Calculations on 3-atom In cluster on H-passivated Si(111) with one H per surface Si atom (lowest form found, unreacted with the surface) with rev-vdW-DF2 (remark: the same calculation in r2SCAN+rVV10 missed its lab check; rests on an intact structure that is metastable against reacting with the surface) yield an average adatom–adatom binding energy per atom of the cluster, isolated-adatom reference (positive = attractive) of 0.41 eV, a binding energy of one atom to the rest of the adsorbed cluster, relative to an isolated adatom (positive if bound) of 0.82 eV and a binding energy per atom relative to free atoms (positive = bound) of 1.20 eV.

Calculations on Sb cluster with 6 atoms on a free-standing MoS2 single layer containing V_S at one in 16 top S sites (lowest form found, unreacted with the surface) with HSE06+D3(BJ)//r2SCAN+rVV10 (remark: the same calculation in r2SCAN+rVV10 missed its lab check; each separated part has a vacancy of its own) yield an average adatom–adatom binding energy per atom of the cluster, isolated-adatom reference (positive = attractive) of -0.97 eV and a reaction energy for dissociation into adsorbed fragments of 4 and 2 atoms of 0.11 eV.

Calculations on a cluster of 5 Mo atoms on the bare (010) surface of α-MoO3 (lowest form found, unreacted with the surface) with rev-vdW-DF2 (remark: the same calculation in r2SCAN+rVV10 missed its lab check; an atom lies within the surface; a larger cell may hold a lower, longer shape) yield an average adatom–adatom binding energy per atom of the cluster, isolated-adatom reference (positive = attractive) of 0.35 eV, a binding energy of one atom to the rest of the adsorbed cluster, relative to an isolated adatom (positive if bound) of 0.33 eV, an E_form per atom (vs. bulk metal) of 0.98 eV, a binding energy per atom relative to free atoms (positive = bound) of 5.78 eV and a reaction energy for dissociation into adsorbed fragments of 3 and 2 atoms of -0.65 eV.

Calculations on Ag_3 cluster on low-cristobalite SiO2(101) with 4.9 single silanol groups per square nanometre (lowest form found, unreacted with the surface) with r2SCAN+rVV10 (remark: this method missed its lab check) yield an average adatom–adatom binding energy per atom of the cluster, isolated-adatom reference (positive = attractive) of 0.95 eV, a binding energy of one atom to the rest of the adsorbed cluster, relative to an isolated adatom (positive if bound) of 0.95 eV, an E_form per atom (vs. bulk metal) of 1.81 eV and a binding energy per atom relative to free atoms (positive = bound) of 1.36 eV.

With r2SCAN+rVV10, we obtain for Ru4/Ta(110) (lowest form found, unreacted with the surface) (remark: this method missed its lab check) an average adatom–adatom binding energy per atom of the cluster, isolated-adatom reference (positive = attractive) of -0.12 eV, a binding energy of one atom to the rest of the adsorbed cluster, relative to an isolated adatom (positive if bound) of -0.07 eV, an E_form per atom (vs. bulk metal) of -0.12 eV, a binding energy per atom relative to free atoms (positive = bound) of 6.79 eV and a reaction energy for dissociation into adsorbed fragments of 2 and 2 atoms of 0.05 eV.

Calculations on a cluster of 2 Mg atoms on a WSe2 monolayer (lowest form found, unreacted with the surface) with HSE06+D3(BJ)//r2SCAN+rVV10 (remark: the same calculation in r2SCAN+rVV10 missed its lab check; the program warned about an electronic state) yield an average adatom–adatom binding energy per atom of the cluster, isolated-adatom reference (positive = attractive) of 0.15 eV and a binding energy of one atom to the rest of the adsorbed cluster, relative to an isolated adatom (positive if bound) of 0.31 eV.

Calculations on the clean ZrN(100) surface with an adsorbed In_4 cluster (lowest form found, unreacted with the surface) with PBEsol (remark: the same calculation in r2SCAN+rVV10 missed its lab check) yield an average adatom–adatom binding energy per atom of the cluster, isolated-adatom reference (positive = attractive) of 0.46 eV, a binding energy of one atom to the rest of the adsorbed cluster, relative to an isolated adatom (positive if bound) of 0.82 eV, a binding energy per atom relative to free atoms (positive = bound) of 2.83 eV and a reaction energy for dissociation into adsorbed fragments of 2 and 2 atoms of 0.56 eV.

With HSE06+D3(BJ)//r2SCAN+rVV10, we obtain for a 2-atom Sn cluster on hydroxylated α-Al2O3(0001), with 15.3 bridging OH per nm² (lowest form found, unreacted with the surface) (remark: the same calculation in r2SCAN+rVV10 missed its lab check) an average adatom–adatom binding energy per atom of the cluster, isolated-adatom reference (positive = attractive) of 0.74 eV, a binding energy of one atom to the rest of the adsorbed cluster, relative to an isolated adatom (positive if bound) of 1.48 eV and a binding energy per atom relative to free atoms (positive = bound) of 2.17 eV.

Calculations on Al2/Rh(111) (lowest form found, unreacted with the surface) with RPBE (remark: the same calculation in r2SCAN+rVV10 missed its lab check) yield an average adatom–adatom binding energy per atom of the cluster, isolated-adatom reference (positive = attractive) of 0.04 eV, a binding energy of one atom to the rest of the adsorbed cluster, relative to an isolated adatom (positive if bound) of 0.09 eV, an E_form per atom (vs. bulk metal) of -0.84 eV and a binding energy per atom relative to free atoms (positive = bound) of 4.00 eV.

Calculations on Ni_2 on TiN(111):O, with O in all sites of the next N layer (lowest form found, unreacted with the surface) with RPBE (remark: the same calculation in r2SCAN+rVV10 missed its lab check; rests on an intact structure that is metastable against reacting with the surface; an idealized termination) yield an average adatom–adatom binding energy per atom of the cluster, isolated-adatom reference (positive = attractive) of -0.09 eV, a binding energy of one atom to the rest of the adsorbed cluster, relative to an isolated adatom (positive if bound) of -0.18 eV, an E_form per atom (vs. bulk metal) of 2.31 eV and a binding energy per atom relative to free atoms (positive = bound) of 1.82 eV.

Calculations on Sb6/Ru(0001) (lowest form found, unreacted with the surface) with RPBE (remark: the same calculation in r2SCAN+rVV10 missed its lab check; a larger cell may hold a lower, longer shape) yield an average adatom–adatom binding energy per atom of the cluster, isolated-adatom reference (positive = attractive) of -0.06 eV, a binding energy of one atom to the rest of the adsorbed cluster, relative to an isolated adatom (positive if bound) of -0.26 eV, a binding energy per atom relative to free atoms (positive = bound) of 3.87 eV, a reaction energy for dissociation into adsorbed fragments of 4 and 2 atoms of -0.41 eV and a reaction energy for dissociation into adsorbed fragments of 3 and 3 atoms of -0.55 eV.

With PBEsol, we obtain for a Mo cluster of 5 atoms on θ-TaN(0001) with the next N layer fully replaced by NH (lowest form found, unreacted with the surface) (remark: the same calculation in r2SCAN+rVV10 missed its lab check; a much lower form may have been missed; rests on an intact structure that is metastable against reacting with the surface; an idealized termination) an average adatom–adatom binding energy per atom of the cluster, isolated-adatom reference (positive = attractive) of 0.85 eV, a binding energy of one atom to the rest of the adsorbed cluster, relative to an isolated adatom (positive if bound) of 0.42 eV, an E_form per atom (vs. bulk metal) of 2.57 eV, a binding energy per atom relative to free atoms (positive = bound) of 4.55 eV and a reaction energy for dissociation into adsorbed fragments of 3 and 2 atoms of 1.59 eV.

With PBEsol, we obtain for a 4-atom Au cluster on Cu(111) (lowest form found, unreacted with the surface) (remark: the same calculation in r2SCAN+rVV10 missed its lab check; a larger cell may hold a lower, longer shape) an average adatom–adatom binding energy per atom of the cluster, isolated-adatom reference (positive = attractive) of 0.17 eV, a binding energy of one atom to the rest of the adsorbed cluster, relative to an isolated adatom (positive if bound) of 0.21 eV, an E_form per atom (vs. bulk metal) of 0.24 eV, a binding energy per atom relative to free atoms (positive = bound) of 3.49 eV and a reaction energy for dissociation into adsorbed fragments of 2 and 2 atoms of 0.46 eV.

With r2SCAN+rVV10, we obtain for a supported Ti_2 cluster on SiC(0001) (4H polytype, one terminal H on every top Si site) (lowest form found, including any reaction with the surface) (remark: this method missed its lab check; it reacts with the surface, and a lower structure may well be missing) an average adatom–adatom binding energy per atom of the cluster, isolated-adatom reference (positive = attractive) of 1.71 eV, an E_form per atom (vs. bulk metal) of 1.86 eV and a binding energy per atom relative to free atoms (positive = bound) of 3.02 eV.

Calculations on a cluster of 6 Ru atoms on a single layer of 1T-PtSe2 (lowest form found, unreacted with the surface) with PBEsol (remark: the same calculation in r2SCAN+rVV10 missed its lab check; rests on an intact structure that is metastable against reacting with the surface) yield an average adatom–adatom binding energy per atom of the cluster, isolated-adatom reference (positive = attractive) of 1.30 eV, a binding energy of one atom to the rest of the adsorbed cluster, relative to an isolated adatom (positive if bound) of 2.50 eV, an E_form per atom (vs. bulk metal) of 2.50 eV, a binding energy per atom relative to free atoms (positive = bound) of 5.27 eV and a reaction energy for dissociation into adsorbed fragments of 3 and 3 atoms of 4.29 eV.

With rev-vdW-DF2, we obtain for a 6-atom Mo cluster on bare MgO(100) (lowest form found, unreacted with the surface) (remark: the same calculation in r2SCAN+rVV10 missed its lab check) an average adatom–adatom binding energy per atom of the cluster, isolated-adatom reference (positive = attractive) of 3.52 eV, an E_form per atom (vs. bulk metal) of 2.64 eV, a binding energy per atom relative to free atoms (positive = bound) of 4.12 eV, a reaction energy for dissociation into adsorbed fragments of 4 and 2 atoms of 4.31 eV and a reaction energy for dissociation into adsorbed fragments of 3 and 3 atoms of 5.61 eV.